First-principles data

| Compound | System | Method | Remark | Result |
|---|---|---|---|---|
| NO on θ-TaN(0001), clean Ta-terminated slab | coverage 1.12 per nm², intact | r2SCAN+rVV10 | this method missed its lab check; the surface is metastable, as it has a lower form; at best metastable, as a reacted form is lower in r2SCAN+rVV10 | adsorption energy E_ads (negative = exothermic) -4.97 eV |
| aniline adsorbed on Cu(100), with half a layer of Cl in fourfold hollows (c(2×2)) | coverage 0.99 per nm², intact | r2SCAN+rVV10 | not checked against measurements | adsorption energy E_ads (negative = exothermic) -0.52 eV |
| Al(N(CH3)2)3 adsorbed on Al/Ni-terminated NiAl(110) precovered with 3.7 PF3 per nm² | 1.64 nm² cell | r2SCAN+rVV10//rev-vdW-DF2 | the same calculation in rev-vdW-DF2 missed its lab check on clean surfaces; the layer rearranges into a higher form than its reference, and a lower one may exist | E_ads (negative if bound) -1.70 eV; adsorption energy relative to that on the clean surface (positive = destabilized) 1.06 eV |
| SiH3N(CH3)2 adsorbed on Ru/Si-terminated CsCl-type RuSi(110) precovered with 3.1 PF3 per nm² | 0.97 nm² cell | rev-vdW-DF2 | this method missed its lab check on clean surfaces | E_ads (negative if bound) -1.55 eV |
| Al(CH3)3/Al3Sc(111) adsorption system (Al/Sc-terminated, 4.3 N(CH3)2/nm² preadsorbed) | 1.16 nm² cell | r2SCAN+rVV10//rev-vdW-DF2 | the same calculation in rev-vdW-DF2 missed its lab check on clean surfaces; the surface itself rearranges | E_ads (negative if bound) -0.92 eV |
| IrF6 adsorbed on Ir(111) already carrying 4.8 C2H5 adsorbates per square nanometre | 1.03 nm² cell | r2SCAN+rVV10//rev-vdW-DF2 | the same calculation in rev-vdW-DF2 missed its lab check on clean surfaces | E_ads (negative if bound) -3.18 eV; adsorption energy relative to that on the clean surface (positive = destabilized) -0.27 eV |
| HCl on Si-terminated tetragonal WSi2(112) with 7.2 preadsorbed O atoms per nm² | 1.24 nm² cell | RPBE//rev-vdW-DF2 | the same calculation in rev-vdW-DF2 missed its lab check on clean surfaces; the surface itself rearranges; the layer rearranges into a lower form than its reference; the layer has a lower arrangement that the search missed; the search may have missed a lower arrangement of the layer; may include a further rebuilding of the surface | E_ads (negative if bound) 0.09 eV; adsorption energy relative to that on the clean surface (positive = destabilized) 0.07 eV |
| HNMe2 adsorbed on α-quartz SiO2(0001) with 9.7 F per nm² | coverage 0.70 per nm², intact | RPBE-D3//r2SCAN+rVV10 | not checked against measurements | adsorption energy E_ads (negative = exothermic) -0.67 eV |
| Si2Cl6 on Si-terminated tetragonal MoSi2(112) with 3.2 PF3 nm⁻² preadsorbed | 1.24 nm² cell | RPBE//rev-vdW-DF2 | the same calculation in rev-vdW-DF2 missed its lab check on clean surfaces; an adsorbed state may be short-lived | E_ads (negative if bound) 0.85 eV; adsorption energy relative to that on the clean surface (positive = destabilized) 0.47 eV |
| Ru(cymene)(chd) adsorbed on Ru(10-15) precovered with 11.8 H per nm² | 1.69 nm² cell, chd: 1,3-cyclohexadiene, cymene: p-cymene | optB88-vdW//rev-vdW-DF2 | the same calculation in rev-vdW-DF2 missed its lab check on clean surfaces; an adsorbate's ring lies on the surface, and has nearly left its metal; an adsorbed state may be short-lived; it may split as it lands | E_ads (negative if bound) -3.18 eV; adsorption energy relative to that on the clean surface (positive = destabilized) 2.32 eV |
| PH3 adsorbed on amorphous Ta2O5 with 4.7 OH per nm² | coverage 0.79 per nm², intact | HSE06-D3//r2SCAN+rVV10 | not checked against measurements; one small patch, and a learned potential made the glass; the surface is metastable, as it has a lower form | adsorption energy E_ads (negative = exothermic) -0.70 eV |
| iPrOH adsorbed on bare hexagonal La2O3(0001) | coverage 0.83 per nm², intact | HSE06-D3//r2SCAN+rVV10 | - | adsorption energy E_ads (negative = exothermic) -0.99 eV |